Simulation summary

* amorphous InGaZnO4, O atom (bonded to 1 In, 1 Ga and 1 Zn; 3.58 Å from the defect) at interstitial H (charge +1; as a hydroxyl; nearest metals Zn at 2.5 Å, Zn at 2.5 Å, In at 2.6 Å, In at 2.8 Å and In at 3.1 Å): HSE06 on r2SCAN geometries (remark: such values missed their lab check; a learned potential made the glass; includes a lasting rearrangement of the glass; the sign means little, as η is near 1) C_Q(¹⁷O) 5.41 MHz